DFT results

According to PBEsol, Si: silicon with 1 As and 1 B added, and 1 Si removed, in charge state +1, structure 652f8d has an E − E_start of -0.05 eV.